Calculated properties

OH-terminated amorphous SiO2 (4.1 OH nm⁻²), band of the antisymmetric C-H stretch of CH3 bonded to Si (4 modes per cell) at the reacting site after the step O-H* + SiMe3(OMe) → O-SiMe2(OMe)* + CH4, 1.5 nm² supercell by rev-vdW-DF2 (remark: one small patch, and a learned potential made the glass; the product may have lower forms) => average bond length for the stretching mode 1.102 Å